Calculated properties

crystal & symmetry & method & volume [Å³/atom] \\
\hline
Fe$_5$Hf & F$\bar{4}$3m & LDA & 11.9 \\
La3SnO & Pm-3m & PBEsol & 24.8 \\